Calculated properties

| Crystal | Case | Theory | Remark | Result |
|---|---|---|---|---|
| HBr(ads) → Br(ads) + H(ads) on Mo(110) with 6.2 Br atoms per nm² preadsorbed | surface cell area 1.12 nm² | RPBE//rev-vdW-DF2 | not checked against measurements | energy of reaction with all species adsorbed separately -2.07 eV |
| pristine Ru(0001) | reaction RuO4 → RuO3* + O* at a full inhibitor layer of trimethoxy(propyl)silane (bound by Si(nPr)(OMe)3 → SiC6H15O3* + ½ H2; 1.9 per nm²), less one molecule per cell,, 1.57 nm² supercell | rev-vdW-DF2//r²SCAN+rVV10 | not checked against measurements; its electronic state is in doubt | reaction energy from the separated reactants to the adsorbed products -5.05 eV |